First-principles data

Task: estimate the HSE06 on r2SCAN geometries result for an O atom (bonded to 2 In and 1 Ga; 3.82 Å from the defect) at an O vacancy (charge 0; the missing O was bonded to 1 Ga and 2 Zn; nearest metals Ga at 1.5 Å, Zn at 1.5 Å, Zn at 2.2 Å, Ga at 3.2 Å and Ga at 3.6 Å) in a-InGaZnO4 (remark: such values missed their lab check; a learned potential made the glass).
Answer: quadrupole coupling C_Q of ¹⁷O -4.96 MHz